Computed values

Formula, Symmetry, Case, Functional, Remark, Result
Ti3RuZn2, -, "(101) film, about 9 Å thick ({310} on the underlying cubic axes), with Hf for the outermost Ti", BEEF-vdW, -, electronic density of states near the Fermi level (within about 0.2 eV) 0.807 states/eV per atom; spin polarization near the Fermi level -2.41 %; highest spin magnetic moment among all atomic sites 0.584 μB
SrAgIn2, R-3m, "(11-20) surface, 7.0 Å film", DFT (LDA), -, electronic density of states near the Fermi level (within about 0.2 eV) 0.647 states/eV per atom
HfIrIn, P-62m, -, DFT (PBEsol), -, electronic density of states near the Fermi level (within about 0.2 eV) 0.384 states/eV per atom; polycrystalline shear modulus in the Voigt-Reuss-Hill approximation 64.27 GPa; Young's modulus (Voigt–Reuss–Hill average) 171.6 GPa; elastic constant C11 276.3 GPa; elastic constant C12 171.2 GPa; elastic constant C13 132.5 GPa
(100) SrAu2Zn2 surface, P4/nmm, thickness t = 9.0 Å, GAM, "doubtful: the k-mesh, or the interpolation on it, may be too coarse", electronic density of states near the Fermi level (within about 0.2 eV) 0.445 states/eV per atom
(100) Y4Ga2O surface, I4/mmm, thickness t = 6.7 Å, DFT (LDA), -, electronic density of states near the Fermi level (within about 0.2 eV) 1.031 states/eV per atom
Ti5Se4, I4/m, "(001) surface, 5.1 Å film", DFT (r2SCAN), -, electronic density of states near the Fermi level (within about 0.2 eV) 0.843 states/eV per atom
Nb2Ti3C5, C2/m, -, r²SCAN+D3(BJ)-ATM, -, electronic density of states near the Fermi level (within about 0.2 eV) 0.269 states/eV per atom
Ba8Mg, I4/mmm, "(110) surface, 10.1 Å film", DFT (PBEsol), -, electronic density of states near the Fermi level (within about 0.2 eV) 2.005 states/eV per atom
Ag4Al3, -, "(100) thin film, ~11 Å thick ({211} of the parent cubic lattice), outermost Ag replaced by Li", hybrid DFT (HSE06), -, electronic density of states near the Fermi level (within about 0.2 eV) 0.287 states/eV per atom
Ir8Co, I4/mmm, -, DFT (LDA), -, electronic density of states near the Fermi level (within about 0.2 eV) 1.027 states/eV per atom
(010) HfNiGe surface, Pnma, thickness t = 5.7 Å, hybrid DFT (HSE06), -, electronic density of states near the Fermi level (within about 0.2 eV) 0.337 states/eV per atom
(111) RhIn2 surface, Fm-3m, thickness t = 10.9 Å, HISS, -, electronic density of states near the Fermi level (within about 0.2 eV) 0.477 states/eV per atom
BiSb2Te4, R-3m, "isolated sheet, 1L", r²SCAN+D3(BJ), doubtful, electronic density of states near the Fermi level (within about 0.2 eV) 0.538 states/eV per atom
(100) SrAuCuGe2 surface, I-4m2, thickness t = 8.7 Å, DFT (r2SCAN), doubtful, electronic density of states near the Fermi level (within about 0.2 eV) 0.382 states/eV per atom
(100) VRuNiGa surface, I-4m2, thickness t = 7.6 Å, DFT (PBEsol), -, electronic density of states near the Fermi level (within about 0.2 eV) 0.861 states/eV per atom
(100) CaAuInGa surface, C2/m, thickness t = 15.6 Å, hybrid DFT (HSE06), -, electronic density of states near the Fermi level (within about 0.2 eV) 0.283 states/eV per atom
CoNi2InSb, P-6m2, -, SCAN+rVV10, -, electronic density of states near the Fermi level (within about 0.2 eV) 0.860 states/eV per atom
(010) Mg5Rh6Bi surface, Cmmm, thickness t = 6.6 Å, N12, -, electronic density of states near the Fermi level (within about 0.2 eV) 0.666 states/eV per atom
MoRu4Al3, I4/mmm, -, r²SCAN+SOC, -, electronic density of states near the Fermi level (within about 0.2 eV) 0.353 states/eV per atom
La3ZnN, R-3c, -, hybrid DFT (HSE06), -, electronic density of states near the Fermi level (within about 0.2 eV) 0.261 states/eV per atom
Hf2Ni2Ga, -, "(101) thin film, ca. 12 Å thick, in the ordered crystal's own setting, outermost Ni sites occupied by Fe", DFT (r2SCAN), -, electronic density of states near the Fermi level (within about 0.2 eV) 0.648 states/eV per atom; spin polarization near the Fermi level 0.46 %; highest spin magnetic moment among all atomic sites 2.973 μB
(10-10) Zr3Pt2PdZn3 surface, P-62m, thickness t = 6.2 Å, DFT (PBEsol), -, electronic density of states near the Fermi level (within about 0.2 eV) 0.953 states/eV per atom
(110) CoPdNi2 surface, P4/mmm, thickness t = 5.4 Å, vdW-DF2, -, electronic density of states near the Fermi level (within about 0.2 eV) 1.486 states/eV per atom; spin polarization near the Fermi level -73.92 %; highest spin magnetic moment among all atomic sites 1.860 μB
(100) HfTaAu surface, P4/nmm, thickness t = 10.3 Å, DFT (r2SCAN), -, electronic density of states near the Fermi level (within about 0.2 eV) 0.787 states/eV per atom